{"compound": "Br in place of one Ti atom 4.7 Å below the Si-terminated C54-TiSi2(111) surface", "system": "axes a < b < c, Br relaxes off the site", "method": "rev-vdW-DF2", "remark": "this method missed its lab check on pure metals; the clean surface is partly reconstructed", "substitution energy of Br for Ti (Br referenced to gas-phase HBr minus ½ H₂, Ti to solid Ti) [eV]": 5.81}
{"compound": "substitutional Si at a site 1.2 Å below the Rh(110) surface", "method": "BEEF-vdW on rescaled rev-vdW-DF2 geometries", "remark": "the same calculation in rev-vdW-DF2 missed its lab check on pure metals", "Si-for-Rh substitution energy vs. solid silicon and rhodium [eV]": -1.72, "energy of segregation from the corresponding site 5.2 Å deep to this site (negative if favorable) [eV]": -0.37}
{"compound": "substitutional Cu at a site 2.2 Å below the Ir(111) surface", "method": "BEEF-vdW on rescaled rev-vdW-DF2 geometries", "remark": "the same calculation in rev-vdW-DF2 missed its lab check on pure metals", "Cu-for-Ir substitution energy vs. solid copper and iridium [eV]": 0.33, "energy of segregation from the corresponding site 4.4 Å deep to this site (negative if favorable) [eV]": -0.30}
{"compound": "one molybdenum atom incorporated on the scandium sublattice of Al₃Sc at 0.2 Å below the Al/Sc-terminated (111) face", "method": "RPBE on rescaled rev-vdW-DF2 geometries", "remark": "the same calculation in rev-vdW-DF2 missed its lab check on pure metals", "Mo-for-Sc substitution energy vs. solid molybdenum and scandium [eV]": 0.65, "energy of segregation from the corresponding site 4.9 Å deep to this site (negative if favorable) [eV]": -0.68}